DFT results

According to r2SCAN+rVV10, PtZnGe in F-43m has a theoretical band-gap energy of 0.0 eV.